Computed values

| formula | space group | system | functional | remark | result |
|---|---|---|---|---|---|
| AlPO<sub>4</sub> (aluminum orthophosphate) | P2<sub>1</sub>, monoclinic | - | DFT (r2SCAN) | - | elastic constant (C11) 44.4 GPa; elastic constant (C12) 10.0 GPa; elastic constant (C13) 11.4 GPa; elastic constant (C22) 52.1 GPa; elastic constant (C23) -7.2 GPa; elastic constant (C33) 38.5 GPa |
| AgMgPO<sub>4</sub> | I-4, tetragonal | - | DFT (r2SCAN) | - | highest polar longitudinal frequency 1110 cm-1 |
| LaMoO<sub>4</sub>Br | Pc, monoclinic | - | DFT (r2SCAN) | - | strongest infrared line 716 cm-1; strongest infrared line's intensity 1640 km/mol; total infrared intensity 6175 km/mol; highest polar longitudinal frequency 988 cm-1 |
| CaAgRhF6 | P42nm | - | DFT (r2SCAN) | - | powder d 11.2 pm/V; largest d with pump and harmonic polarised alike 13.1 pm/V; Miller ratio 1.710 pm/V |
| Cs<sub>3</sub>GeF<sub>7</sub> | P4/mbm, tetragonal | - | DFT (r2SCAN) | - | vibrational free energy (50 K) 40 meV/atom; vibrational free energy (100 K) 34 meV/atom; vibrational free energy (200 K) 12 meV/atom; vibrational free energy (298 K) -19 meV/atom; vibrational free energy (600 K) -156 meV/atom; vibrational free energy (1000 K) -396 meV/atom |
| marinite lithium manganese sulfate | - | - | r2SCAN+U and HSE06 | - | electronic permittivity 2.40; ionic permittivity 3.89; refractive index 1.55; birefringence 0.016; reflectance below the gap 0.046; electronic polarisability 12.0 Å³ per formula unit |
| MgBe<sub>2</sub>Te<sub>3</sub> | Cc, monoclinic | - | r2SCAN+rVV10 and r2SCAN | signs depend on the cell's orientation | piezoelectric strain coefficient (d11) -0.2 pC/N; piezoelectric strain coefficient (d12) -0.1 pC/N; piezoelectric strain coefficient (d13) 0.3 pC/N; piezoelectric strain coefficient (d15) -1.5 pC/N; piezoelectric strain coefficient (d24) -1.6 pC/N; piezoelectric strain coefficient (d26) 0.1 pC/N |
| CaSn<sub>2</sub>O<sub>5</sub> | P-1, triclinic | - | DFT (r2SCAN) | - | nearest neighbours (Sn–O) 1.99 Å; nearest neighbours (Ca–O) 2.20 Å |
| Bi<sub>2</sub>ScAlO<sub>6</sub> | P2<sub>1</sub>/c, monoclinic | mobile holes (h⁺) | r2SCAN + SOC | - | Seebeck coefficient at 600 K (doping 1e+18 per cm³) 695 μV/K; Seebeck coefficient at 600 K (doping 1e+19 per cm³) 497 μV/K; Seebeck coefficient at 600 K (doping 1e+20 per cm³) 302 μV/K; Seebeck coefficient at 600 K (doping 1e+21 per cm³) 129 μV/K |
| ordered Mg<sub>0.2</sub>Cd<sub>0.8</sub>Se | I-4, tetragonal | conduction electrons | r2SCAN + SOC | - | highest power factor over relaxation time (300 K) 1.4 ×10¹⁰ W/(m K² s); highest power factor over relaxation time (600 K) 4.0 ×10¹⁰ W/(m K² s); highest power factor over relaxation time (900 K) 7.1 ×10¹⁰ W/(m K² s) |
| Y2NiRhO6 | P21/c | at 600 K | r2SCAN+U | - | lattice thermal conductivity within one 100 nm grain (a) 2.3 W/(m K); lattice thermal conductivity within one 100 nm grain (b) 2.5 W/(m K); lattice thermal conductivity within one 100 nm grain (c) 2.2 W/(m K) |
| CdCl2-type nickel dichloride | - | - | r2SCAN+U+rVV10 | - | mean on site force constant (Ni) 128 N/m; mean on site force constant (Cl) 97 N/m |
| GaTaO<sub>4</sub> (gallium orthotantalate) | I4<sub>1</sub>md, tetragonal | - | DFT (r2SCAN) | - | mean longitudinal polar phonon 78 meV |
| InS | R-3m | at 600 K | r2SCAN+rVV10 | - | cubic forces at classical thermal displacements percent of harmonic 26; four phonon percent of heat carrying phonons scattering 22; tunnelling percent of conductivity 2 |
| Sr2Sn(Se4)(OH)6·6H2O | P-1 | electrons | HSE06 + SOC | - | Seebeck coefficient at 300 K (doping 1e+18 per cm³) -510 μV/K; Seebeck coefficient at 300 K (doping 1e+19 per cm³) -312 μV/K; Seebeck coefficient at 300 K (doping 1e+20 per cm³) -121 μV/K; Seebeck coefficient at 300 K (doping 1e+21 per cm³) -17 μV/K |
| BaSe<sub>3</sub> (barium triselenide) | P-42<sub>1</sub>m, tetragonal | - | r2SCAN+rVV10 | - | rms displacement along one axis at 298 K (Ba) 0.117 Å; rms displacement along one axis at 298 K (Se) 0.113 Å |